harmonic transition-state theory on r2SCAN+rVV10//rev-vdW-DF2 gives the surface reaction Cp(ads) → CHCHCHCHCH(ads) on Ru(0001) (remark: the same calculation in rev-vdW-DF2 missed its lab check on barriers) a log10 k$_f$(200 °C) in s⁻¹ of 3.3, a log10 k$_f$(300 °C) in s⁻¹ of 4.9, a log10 k$_f$(400 °C) in s⁻¹ of 6.1 and a decadic logarithm of the backward rate coefficient in s⁻¹ at 300 °C of 2.7.
harmonic transition-state theory on optB88-vdW//rev-vdW-DF2 gives the decomposition of surface-bound MoOF$_2$ to surface-bound MoOF and fluorine adatom on Mo(110) (remark: the same calculation in rev-vdW-DF2 missed its lab check on barriers) a log10 k$_f$(200 °C) in s⁻¹ of 7.8, a log10 k$_f$(300 °C) in s⁻¹ of 8.6, a log10 k$_f$(400 °C) in s⁻¹ of 9.2 and a 300 °C reverse rate constant per site at unit coverages, log10(k/s⁻¹) of 5.7.
harmonic transition-state theory on optB88-vdW//rev-vdW-DF2 gives the reaction IrCl(CO)2* → IrCl(CO)* + CO* on Ir(111) precovered with 3.9 CO per nm² (1.03 nm² cell) (remark: the same calculation in rev-vdW-DF2 missed its lab check on clean surfaces' barriers; the barrier may be too high, as the path starts above the reactants' lowest state) a log10 k$_f$(200 °C) in s⁻¹ of 7.8, a log10 k$_f$(300 °C) in s⁻¹ of 8.7, a log10 k$_f$(400 °C) in s⁻¹ of 9.3 and a 300 °C reverse rate constant per site at unit coverages, log10(k/s⁻¹) of 7.8.
harmonic transition-state theory on optB88-vdW//rev-vdW-DF2 predicts that the reaction Al(acac)* → Al* + acac* on Rh(211) (acac: acetylacetonate) (remark: the same calculation in rev-vdW-DF2 missed its lab check on barriers) has a log10 k$_f$(200 °C) in s⁻¹ of -4.9, a log10 k$_f$(300 °C) in s⁻¹ of -1.7, a log10 k$_f$(400 °C) in s⁻¹ of 0.5 and a 300 °C reverse rate constant per site at unit coverages, log10(k/s⁻¹) of 4.7.
harmonic transition-state theory on optB88-vdW//rev-vdW-DF2 predicts that the surface reaction NH$_2$(ads) → NH(ads) + H(ads) on C49-TiSi$_2$(021) with Si termination (lattice parameters a < c < b) (remark: the same calculation in rev-vdW-DF2 missed its lab check on barriers) has a log10 k$_f$(200 °C) in s⁻¹ of 2.1, a log10 k$_f$(300 °C) in s⁻¹ of 4.0, a log10 k$_f$(400 °C) in s⁻¹ of 5.3 and a 300 °C reverse rate constant per site at unit coverages, log10(k/s⁻¹) of 3.4.
harmonic transition-state theory on rev-vdW-DF2 gives CH$_3$N(CH$_2$)CCHN(CH$_2$)CH$_2$* -> CH$_3$N(CH)CCHN(CH$_2$)CH$_2$* + H* on δ-Ni$_2$Si(100) with Ni termination, in the b < a < c setting (remark: this method missed its lab check on barriers) a log10 k$_f$(200 °C) in s⁻¹ of 8.5, a log10 k$_f$(300 °C) in s⁻¹ of 9.2, a log10 k$_f$(400 °C) in s⁻¹ of 9.7 and a 300 °C reverse rate constant per site at unit coverages, log10(k/s⁻¹) of 9.9.